First-principles data

* trigonal Fe₂Co (P3̄m1), -3% biaxial strain in the (0001) plane: PBEsol+SOC density of states within about 0.2 eV of the Fermi level 0.516 states/eV per atom, largest spin moment on one atom 2.652 μB, largest orbital moment on one atom, in size 0.071 μB
* tetragonal TiAgZnCd (P4mm), on the lattice of TiAgZnIn: HISS density of states within about 0.2 eV of the Fermi level 0.506 states/eV per atom, mean Fermi velocity 5.395 10⁵ m/s
* tetragonal Mg₆InSn (P4/mmm): HSE06 hybrid DFT density of states within about 0.2 eV of the Fermi level 0.284 states/eV per atom
* trigonal Ge₄SnC₃ (P3m1): GFN1-xTB (tight binding) density of states within about 0.2 eV of the Fermi level 0.133 states/eV per atom, shear modulus (Hill average) 44.64 GPa, Young's modulus (Hill average) 117.7 GPa, elastic constant C11 164.3 GPa, elastic constant C12 71.51 GPa, elastic constant C13 66.97 GPa
* Sc3Te2Se (P-3m1), -4.5% uniaxial strain along [0001], other dimensions held: rev-vdW-DF2 density of states within about 0.2 eV of the Fermi level 0.693 states/eV per atom, energy relative to the unstrained cell 15.87 meV/atom, uniaxial stress, positive in tension -4.863 GPa
* tetragonal Mg₃Sc₄Al (P4/mmm): HSE06 hybrid DFT density of states within about 0.2 eV of the Fermi level 0.585 states/eV per atom
* cubic ScZrMo₄ (F4̄3m): optB88-vdW density of states within about 0.2 eV of the Fermi level 0.761 states/eV per atom
* tetragonal Mg₂ScPd₃ (P4/mmm), -1.5% uniaxial strain along [110]: HSE06 hybrid DFT density of states within about 0.2 eV of the Fermi level 0.281 states/eV per atom, uniaxial stress, positive in tension -2.442 GPa
* Ti2Rh (I4/mmm), -2% uniaxial strain along [001]: DFT (PBEsol) density of states within about 0.2 eV of the Fermi level 0.503 states/eV per atom, mean Fermi velocity 3.925 10⁵ m/s, energy relative to the unstrained cell 3.597 meV/atom, uniaxial stress, positive in tension -3.853 GPa
* hexagonal WTi₄C₅ (P6̄m2): r2SCAN meta-GGA density of states within about 0.2 eV of the Fermi level 0.397 states/eV per atom
* tetragonal HfAlC₂ (P4/mmm): HSE06 hybrid DFT density of states within about 0.2 eV of the Fermi level 0.429 states/eV per atom
* RuCu2 (Immm), on the lattice of AgCu2: r2SCAN meta-GGA (remark: doubtful: it relaxed to a cell whose proportions differ from the given one's by over 8%) density of states within about 0.2 eV of the Fermi level 1.231 states/eV per atom, mean Fermi velocity 2.691 10⁵ m/s, Drude plasma energy (mean over directions) 4.836 eV, resistivity times mean free path, ρλ (mean over directions) 7.962 10⁻¹⁶ Ω m²
* cubic CaLiScIn (F4̄3m): optB86b-vdW density of states within about 0.2 eV of the Fermi level 0.716 states/eV per atom, mean Fermi velocity 3.051 10⁵ m/s
* orthorhombic Rh₂B (Pnnm): optB88-vdW density of states within about 0.2 eV of the Fermi level 0.956 states/eV per atom
* trigonal ZrNiAuAl (P3̄m1): DFT-LDA density of states within about 0.2 eV of the Fermi level 0.494 states/eV per atom
* cubic Mn₂IrSn (F4̄3m): WC (remark: not the ground state) density of states within about 0.2 eV of the Fermi level 1.316 states/eV per atom, mean Fermi velocity 2.185 10⁵ m/s, spin polarisation near the Fermi level -58.36 %, largest spin moment on one atom 3.483 μB
* YNi3Al2 (Cmmm), on the lattice of YNi3Ga2: r2SCAN-L density of states within about 0.2 eV of the Fermi level 0.749 states/eV per atom
* LuCoC2 (Amm2): r2SCAN meta-GGA density of states within about 0.2 eV of the Fermi level 0.363 states/eV per atom
* tetragonal Pt₂CuAl (P4/mmm): DFT-LDA density of states within about 0.2 eV of the Fermi level 0.190 states/eV per atom, mean Fermi velocity 6.234 10⁵ m/s
* monoclinic Ga₅NSb₄ (Cm): r2SCAN+SOC density of states within about 0.2 eV of the Fermi level 0.064 states/eV per atom
* tetragonal TiTa₂Nb₃ (P4/mmm), +3% uniaxial strain along [110]: r2SCAN+SOC density of states within about 0.2 eV of the Fermi level 1.607 states/eV per atom, energy relative to the unstrained cell 4.324 meV/atom, uniaxial stress, positive in tension 2.902 GPa
* tetragonal platinum monoboride (I4/mmm): TPSS density of states within about 0.2 eV of the Fermi level 0.098 states/eV per atom
* rhombohedral Hf₂In₂N (R3̄m), on the lattice of Ti2In2N: DFT (PBEsol) density of states within about 0.2 eV of the Fermi level 0.363 states/eV per atom
* SrRhSi (P4/nmm), on the lattice of SrCoSi: HSE06 hybrid DFT density of states within about 0.2 eV of the Fermi level 0.399 states/eV per atom
* trigonal In₃P₂As (P3̄m1), -0.5% uniaxial strain along [0001]: DFT (PBEsol) density of states within about 0.2 eV of the Fermi level 0.470 states/eV per atom, Drude plasma energy (mean over directions) 6.275 eV, Drude plasma energy (in the basal plane) 6.258 eV, Drude plasma energy (along c) 6.309 eV, resistivity times mean free path, ρλ (mean over directions) 10.70 10⁻¹⁶ Ω m², resistivity times mean free path, ρλ (in the basal plane) 10.91 10⁻¹⁶ Ω m²
* tetragonal Ta₃Nb₄ (I4/mmm), +1.5% biaxial strain in the (110) plane: r2SCAN+D3(BJ) density of states within about 0.2 eV of the Fermi level 1.409 states/eV per atom, energy relative to the unstrained cell 4.009 meV/atom, mean in-plane stress, positive in tension 2.391 GPa
* Lu2RuAgC (P4/mmm), on the lattice of La2RuAgC: r2SCAN meta-GGA density of states within about 0.2 eV of the Fermi level 0.493 states/eV per atom, Drude plasma energy (mean over directions) 4.120 eV, Drude plasma energy (in the basal plane) 3.316 eV, Drude plasma energy (along c) 5.379 eV, resistivity times mean free path, ρλ (mean over directions) 16.33 10⁻¹⁶ Ω m², resistivity times mean free path, ρλ (in the basal plane) 22.64 10⁻¹⁶ Ω m²
* rhombohedral Cd₄SnSe₃Te₂ (R3m): TM density of states within about 0.2 eV of the Fermi level 0.181 states/eV per atom
* NiAg3In2 (P-3m1): r2SCAN meta-GGA density of states within about 0.2 eV of the Fermi level 0.318 states/eV per atom
* cubic TiPdNiSi (F4̄3m): r2SCAN meta-GGA density of states within about 0.2 eV of the Fermi level 0.581 states/eV per atom, mean Fermi velocity 3.387 10⁵ m/s, Drude plasma energy (mean over directions) 3.748 eV, resistivity times mean free path, ρλ (mean over directions) 12.96 10⁻¹⁶ Ω m²
* tetragonal La₄Ag₃Zn (P4/mmm): rev-vdW-DF2 density of states within about 0.2 eV of the Fermi level 1.046 states/eV per atom
* orthorhombic Ta₂CSi (Pmc2₁): vdW-DF3-opt2 density of states within about 0.2 eV of the Fermi level 0.323 states/eV per atom